compound, space group, system, functional, cell volume per atom [Å³ per atom]
AgCu7O4, "P2/m, No. 10", +0.75% (010) biaxial strain, PET-OMAD-S (machine-learned potential), 13.1